Calculated properties

With DFT-r2SCAN, we obtain for Ba12RhAu6 [R-3] a shear modulus G of 8.0 GPa, an elastic modulus (E) of 21.3 GPa, a Poisson's ratio of 0.33, a density of 5.98 g/cm^3, an incompressibility K of 20.6 GPa and a universal anisotropy index (5G_V/GR + KV/KR − 6) of 0.55.
With DFT-r2SCAN, we obtain for Tl3Pu2VS6 [C2/m] an intraband plasma frequency of 0.58 eV, a root mean square (RMS) electron velocity on the Fermi surface of 1.78 ×10⁵ m/s, a resistivity–mean free path product (ρλ) of 280 ×10⁻¹⁶ Ω m², a min. plasma freq. of 0.22 eV, a maximum plasma energy ħω_p of 0.88 eV and a product of resistivity and electron mean free path along the most favourable axis of 132 ×10⁻¹⁶ Ω m².
Calculations on Hf2Ni4ZnAl [P-3m1] with DFT-r2SCAN yield a volume of 14 A^3/atom.
With DFT-r2SCAN, we obtain for PdPtAgSb [F-43m] a single-crystal elastic constant C11 of 157 GPa, a single-crystal elastic constant C12 of 142 GPa and a single-crystal elastic constant C44 of 46.3 GPa.
With DFT-r2SCAN, we obtain for Co2SnP [Pmmn] a Re εr at 633 nm wavelength of 0.87 and an imaginary relative permittivity (2nk) at 633 nm of 17.
With DFT-r2SCAN, we obtain for Ag2PSe3 [P2_12_12_1] a single-crystal elastic constant C11 of 72.1 GPa, a single-crystal elastic constant C12 of 26.9 GPa, a single-crystal elastic constant C13 of 21.0 GPa, a single-crystal elastic constant C22 of 57.5 GPa, a single-crystal elastic constant C23 of 23.6 GPa and a single-crystal elastic constant C33 of 40.4 GPa.
With DFT-r2SCAN, we obtain for LaPaPt2Ge2 [P-3m1] a 450 nm reflectance of 45 %, a 550 nm reflectance of 42 %, a 633 nm reflectance of 44 % and a 650 nm reflectance of 45 %.
Calculations on V2MoMnB4 [Pmm2] with DFT-r2SCAN yield a bulk modulus B of 268 GPa.
Calculations on V3GeC [Cmcm] with DFT-r2SCAN yield a volume of 12 A^3/atom.
With DFT-r2SCAN, we obtain for Ta5SnB2 [I4/mcm] a tantalum 5d occupation number per atom of 4.0, a Ta 5d-band center vs. EF (occupied states) of -2.41 eV, a tin 5s occupation number per atom of 1.2, a Sn 5s-band center vs. EF (occupied states) of -8.85 eV, a tin 5p occupation number per atom of 3.0 and a Sn 5p-band center vs. EF (occupied states) of -3.62 eV.
With DFT-r2SCAN, we obtain for Mg5MoRh6 [Immm] an average net Bader charge per Mg atom of 1.59 e, an average net Bader charge per Mo atom of 0.88 e and an average net Bader charge per Rh atom of -1.47 e.
With DFT-r2SCAN, we obtain for ScTi2Zn2 [C2/m] a main component Vzz of the EFG tensor at Sc of -2.17 ×10²¹ V/m², a (Vxx − Vyy)/Vzz at the Sc site of 0.32, a Sc quadrupolar coupling constant CQ (absolute value) of 11.6 MHz and a highest Sc NQR frequency of 2.45 MHz.
Calculations on SrZn2InSn [I4mm] with DFT-r2SCAN yield a volume of 24 A^3/atom.
Calculations on AcCuCl4 [I41/a] with r2SCAN+rVV10 yield a calculated direct band gap of 3.09 eV and a calculated Eg (with SOC) of 3.04 eV.
With r2SCAN+rVV10, we obtain for C3H2KN5O5 [P21/c] an average net Bader charge per K atom of 0.89 e, an average net Bader charge per C atom of 1.28 e, an average net Bader charge per O atom of -0.66 e, an average net Bader charge per N atom of -0.49 e and an average net Bader charge per H atom of 0.50 e.
With r2SCAN+rVV10, we obtain for SiSeS [Ima2] a single-crystal elastic constant C44 of 10.1 GPa, a single-crystal elastic constant C55 of 0.5 GPa and a single-crystal elastic constant C66 of 5.2 GPa.
Calculations on Pt2RhIn [I-4m2] with DFT-r2SCAN yield an indium 5p occupation number per atom of 2.1 and an In 5p-band center vs. EF (occupied states) of -4.31 eV.
With r2SCAN+rVV10, we obtain for RbYBe2Br8 [R-3] a valence-band hole effective mass within the ab plane of 3.2 m_e.
With DFT-r2SCAN, we obtain for MgPdAgIn [F-43m] a palladium 4d occupation number per atom of 9.5, a Pd 4d-band center vs. EF (occupied states) of -3.10 eV, a silver 4d occupation number per atom of 9.8, an Ag 4d-band center vs. EF (occupied states) of -5.59 eV, an indium 5s occupation number per atom of 1.3 and an In 5s-band center vs. EF (occupied states) of -6.33 eV.
With DFT-r2SCAN, we obtain for Ba2PdAg3Sn4 [P-4m2] a reflectance dip wavelength of 510 nm and a dip reflectivity R_dip of 36 %.
Calculations on AgCdO2 [C2/m] with DFT-HSE06 yield a calculated direct band gap of 0.96 eV, a calculated Eg (with SOC) of 0.68 eV and a calculated minimum vertical band gap in the presence of SOC of 0.96 eV.
With DFT-r2SCAN, we obtain for Cu5As [Cmme] a resistivity–mean free path product along the worst axis of 15.2 ×10⁻¹⁶ Ω m².
Calculations on Y2H4S [R-3m] with DFT-r2SCAN yield a bulk modulus B of 91 GPa.
With r2SCAN+U, we obtain for Cs2NiF6 [Fm-3m] a main component Vzz of the EFG tensor at Cs of 0.00 ×10²¹ V/m², a main component Vzz of the EFG tensor at Ni of 0.00 ×10²¹ V/m², a main component Vzz of the EFG tensor at F of 21.6 ×10²¹ V/m² and a (Vxx − Vyy)/Vzz at the F site of 0.00.